1. Bi2Ge7Te10 [R-3m]: hybrid DFT (HSE06) calculated energy gap 0.67 eV
2. CsRuO4 [Pnma]: DFT (r2SCAN) calculated energy gap 0.25 eV